DFT results

We ran r2SCAN+rVV10 on the reaction Hf(NMe2)4 → C8H23HfN4* + H* (by C-H scission; Hf(NMe2)4 = tetrakis(dimethylamido)hafnium) at a full inhibitor layer of butanoic acid (bound by nPrCOOH → C4H7O2* + ½ H2; 6.3 per nm²) on bare Ru(0001) slab (in-plane cell area 1.57 nm²) (remark: not checked against measurements; from a constrained structure, not a true saddle; the inhibitors move aside, over an unknown barrier) and found that its TS energy relative to separated reactants is 6.68 eV, its activation energy from the adsorbed state is 7.25 eV and its increase in TS energy caused by the inhibitor, relative to the uninhibited surface, each at its best site is 10.26 eV. We ran ωB97M-V//r2SCAN+rVV10 on the reaction Ru(tmm)(CO)3 → Ru(tmm)(CO)2* + CO (Ru(tmm)(CO)3 = tricarbonyl(trimethylenemethane)ruthenium) at a full inhibitor layer of butanethiol (bound by BuSH + OH* → C4H9S* + H2O; 3.0 per nm²), less one molecule per cell, on hydroxylated m-ZrO2(-111) surface (4.5 bridging OH/nm²) (in-plane cell area 1.33 nm²) (remark: not checked against measurements; from a constrained structure, not a true saddle; the constraint may raise the top) and found that its TS energy relative to separated reactants is 0.73 eV, its activation energy from the adsorbed state is 1.79 eV and its increase in TS energy caused by the inhibitor, relative to the uninhibited surface, each at its best site is 0.05 eV. We ran rev-vdW-DF2//r2SCAN+rVV10 on the reaction Mo(NtBu)2(NMe2)2 → Mo(NtBu)2(NMe2)* + NMe2* (Mo(NtBu)2(NMe2)2 = bis(tert-butylimido)bis(dimethylamido)molybdenum) at a full inhibitor layer of acetic acid (bound by AcOH → C2H3O* + O* + ½ H2; 3.9 per nm²) on bare Mo(110) (1.54 nm² cell) (remark: not checked against measurements; from a constrained structure, not a true saddle) and found that its TS energy relative to separated reactants is 1.30 eV, its activation energy from the adsorbed state is 2.12 eV and its increase in TS energy caused by the inhibitor, relative to the uninhibited surface, each at its best site is 5.31 eV. We ran ωB97M-V//r2SCAN+rVV10 on the reaction Ru(tmm)(CO)3 → Ru(tmm)(CO)2* + CO (Ru(tmm)(CO)3 = tricarbonyl(trimethylenemethane)ruthenium) at a full inhibitor layer of (dimethylamino)trimethylsilane (bound by SiMe3(NMe2) + H* → SiC3H9* + C2H7N; 0.7 per nm²) on methylated a-SiO2 (SiOCH model) with 2.8 Si-CH3 and 1.4 OH per nm² (in-plane cell area 1.45 nm²) (remark: not checked against measurements; one patch of a glass that a learned potential made; the slab may have a lower form) and found that its TS energy relative to separated reactants is 1.06 eV, its activation energy from the adsorbed state is 1.63 eV, its increase in TS energy caused by the inhibitor, relative to the uninhibited surface, each at its best site is -0.06 eV, its reaction energy before product desorption, relative to the separated reactants is 0.74 eV and its ΔE, separated reactants → separated products is 0.98 eV. We ran r2SCAN+rVV10 on the reaction MoO2Cl2 → MoO2Cl* + Cl* at a full inhibitor layer of acetic acid (bound by AcOH + OH* → C2H3O2* + H2O; 5.7 per nm²) on w-CoO(0001) with a bridging OH density of 5.7 × 10¹⁴ cm⁻² (Co native oxide model) (in-plane cell area 1.40 nm²) (remark: not checked against measurements; from a constrained structure, not a true saddle) and found that its TS energy relative to separated reactants is 0.50 eV and its increase in TS energy caused by the inhibitor, relative to the uninhibited surface, each at its best site is 2.98 eV. We ran rev-vdW-DF2 on r2SCAN+rVV10 geometries on the reaction Ga-O + H2O → Ga-OH + H-O of one molecule with one Ga-O bond in Ga2O3 glass (for one representative 1.84 Å Ga–O bond, attacked Ga coordinated by 4 O, leaving O by 3 Ga, at 114° and 114° to the breaking bond) (remark: barely checked against measurements; a learned potential made the glass; other bonds change too; probably about 0.2 eV too low, to judge by coupled cluster on molecules; the search is unsure in glasses with a metal; the attacked bond doesn't fully break) and found that its TS energy (relative to the isolated molecule and bare glass) is 2.02 eV and its E_a (from the molecule's lowest state next to the bond) is 1.44 eV. When the reaction [C2H3O2]* + Ru(EtCp)(dmpd) → dmpd* + [C2H3O2]Ru(EtCp) (Ru(EtCp)(dmpd) = (2,4-dimethylpentadienyl)(ethylcyclopentadienyl)ruthenium) at a full inhibitor layer of acetic acid (bound by AcOH + NH2* → C2H3O2* + NH3; 4.3 per nm²) on a-Si3N4 with 4.3 NH2/nm² and 4.3 NH/nm² (in-plane cell area 1.16 nm²) is calculated with ωB97M-V//r2SCAN+rVV10 (remark: not checked against measurements; from a constrained structure, not a true saddle; its edge-sharing tetrahedra may be unusually reactive; one patch of a glass that a learned potential made; the slab has a lower form), the TS energy relative to separated reactants is 4.42 eV and the activation energy from the adsorbed state is 5.52 eV. We ran rev-vdW-DF2//r2SCAN+rVV10 on the reaction [C4H9O3P]H* + Hf(NMe2)4 → [C4H9O3P]Hf(NMe2)3* + HNMe2 (Hf(NMe2)4 = tetrakis(dimethylamido)hafnium) at a full inhibitor layer of butylphosphonic acid (bound by BuPO3H2 → PC4H10O3* + ½ H2; 5.4 per nm²), less one molecule per cell, on bare Cu(111) slab (in-plane cell area 1.48 nm²) (remark: not checked against measurements; the reference layer relaxed to a lower form) and found that its TS energy relative to separated reactants is 1.17 eV, its activation energy from the adsorbed state is 1.63 eV, its reaction energy before product desorption, relative to the separated reactants is 1.18 eV and its ΔE, separated reactants → separated products is 0.53 eV. When the reaction Si-CH3 + H2 → Si-H + CH4 of one molecule with one Si-CH3 bond in organosilicate glass (SiCOH) with CH3/Si = 2/3 (Si27C18O45H54 model) (lowest located in a site search for this bond type) is calculated with r2SCAN on r2SCAN+rVV10 geometries (remark: barely checked against measurements; the glass is a bond-switching model; probably about 0.2 eV too low, to judge by coupled cluster on molecules), the TS energy (relative to the isolated molecule and bare glass) is 2.91 eV. We ran rev-vdW-DF2//r2SCAN+rVV10 on the reaction O-H* + HfCl4 → O-HfCl3* + HCl at a full inhibitor layer of (dimethylamino)trimethylsilane (bound by SiMe3(NMe2) + H* → SiC3H9* + C2H7N; 2.7 per nm²) on amorphous WO3 with 4.1 OH per nm² (a model of tungsten's native oxide) (1.46 nm² cell) (remark: not checked against measurements; from a constrained structure, not a true saddle; one patch of a glass that a learned potential made; the true top may be higher) and found that its TS energy relative to separated reactants is 1.58 eV, its activation energy from the adsorbed state is 1.92 eV and its increase in TS energy caused by the inhibitor, relative to the uninhibited surface, each at its best site is 2.19 eV. We ran optB88-vdW//r2SCAN+rVV10 on the reaction [C4H9S]* + MoOF4 → F* + [C4H9S]MoOF3* at a full inhibitor layer of butanethiol (bound by BuSH → C4H9S* + ½ H2; 5.6 per nm²) on TiN (100), bare (in-plane cell area 1.78 nm²) (remark: not checked against measurements; from a constrained structure, not a true saddle; the reference layer relaxed to a lower form; the top may be a constrained point on the way into the layer) and found that its TS energy relative to separated reactants is 0.59 eV. When the reaction Si-CH3 + H2O → Si-OH + CH4 of one molecule with one Si-CH3 bond in Si40C44H60 model of a-SiC:H at 42 at% H (lowest located in a site search for this bond type) is calculated with PBE0-D3(BJ) on r2SCAN+rVV10 geometries (remark: barely checked against measurements; the glass is a bond-switching model; probably about 0.2 eV too low, to judge by coupled cluster on molecules), the TS energy (relative to the isolated molecule and bare glass) is 1.71 eV. We ran optB88-vdW//r2SCAN+rVV10 on the reaction O-H* + HfCp2Cl2 → O-Hf(C5H5)2Cl* + HCl (HfCp2Cl2 = dichlorobis(cyclopentadienyl)hafnium) at a full inhibitor layer of (dimethylamino)trimethylsilane (bound by SiMe3(NMe2) + H* → SiC3H9* + C2H7N; 2.5 per nm²), less one molecule per cell, on amorphous HfO2 with 6.7 OH/nm² (in-plane cell area 1.19 nm²) (remark: not checked against measurements; from a constrained structure, not a true saddle; one patch of a glass that a learned potential made) and found that its TS energy relative to separated reactants is 0.30 eV, its activation energy from the adsorbed state is 1.60 eV and its increase in TS energy caused by the inhibitor, relative to the uninhibited surface, each at its best site is 0.98 eV. We ran r2SCAN+rVV10 on the reaction O-[C4H12NSi]* + Mo(NtBu)2(NMe2)2 → O-Mo(NtBu)2(NMe2)* + [C4H12NSi]NMe2 (Mo(NtBu)2(NMe2)2 = bis(tert-butylimido)bis(dimethylamido)molybdenum) at a full inhibitor layer of bis(dimethylamino)dimethylsilane (bound by SiMe2(NMe2)2 + H* → SiC4H12N* + C2H7N; 1.8 per nm²), less one molecule per cell, on amorphous Al2O3 with 7.2 OH/nm² (in-plane cell area 1.11 nm²) (remark: not checked against measurements; an unconfirmed saddle; one patch of a glass that a learned potential made; other bonds change too; the slab has a lower form) and found that its TS energy relative to separated reactants is 0.35 eV. When the reaction Si-C + H2O → Si-OH + H-C of one molecule with one Si-C bond in hydrogenated amorphous silicon carbonitride (SiCN:H) with 39% H (modelled as Si36N22C28H54) (at one 1.91 Å bond picked for a low transition state, with the attacked Si bonded to 1 N and 3 C, and the leaving C to 4 Si at angles of 99°, 102° and 108° to the bond) is calculated with r2SCAN on r2SCAN+rVV10 geometries (remark: barely checked against measurements; the glass is a bond-switching model; other bonds change too; probably about 0.2 eV too low, to judge by coupled cluster on molecules; the highest of 3 saddles), the TS energy (relative to the isolated molecule and bare glass) is 1.03 eV and the E_a (from the molecule's lowest state next to the bond) is 1.08 eV. We ran RPBE//r2SCAN+rVV10 on the etch step (*Ge)2SiCl2 + Cl(g) → (*Ge)SiCl3 + *Ge• (Cl• breaking the Si-Ge back bond, from the Si side; once the site has reacted with 1 Cl2; Ge in place of two of the site's Si neighbours) on (2×1) Si(100) with Cl on every dimer atom, one each (1.18 nm² slab cell) (remark: r2SCAN+rVV10 missed its lab check on barriers; includes the strain of a crowded layer; semilocal DFT tends to lower or remove radicals' barriers; the path was followed in a higher electronic state; the saddle may be that of another motion; without the halogen atom's spin-orbit coupling) and found that its TS energy relative to separated reactants is 0.04 eV.